First-principles data

bare Ni(111) surface, ordered monolayer of the alkyne C14H26 (R-C≡CH → RCC* + ½ H2, R = dodecyl), 3.85 molecules per nm², 1 per cell | r2SCAN+rVV10 on rev-vdW-DF2 geometries (remark: this kind of calculation missed its lab check; such changes were mostly too negative) | WF shift vs. uncoated substrate: -1.24 eV
aqueous cleavage of the Si-C bond of SiF3-CH2SiH3 (a cluster model of SiC or SiCO) by OH⁻ with N(CH3)4⁺, 3 further explicit waters, etchant at 1 mol/L, its parts already together, associative path | ωB97M-V/SMD//B3LYP-D4 (remark: this method missed its lab check) | effective activation Gibbs energy at 25 °C (maximum rise above the lowest preceding minimum, reactants included): 140.5 kJ mol⁻¹ | log10 of the reaction rate per bond in 1/s from the Eyring equation at 25 °C with the preassociated etchant complex at 1 M: -11.8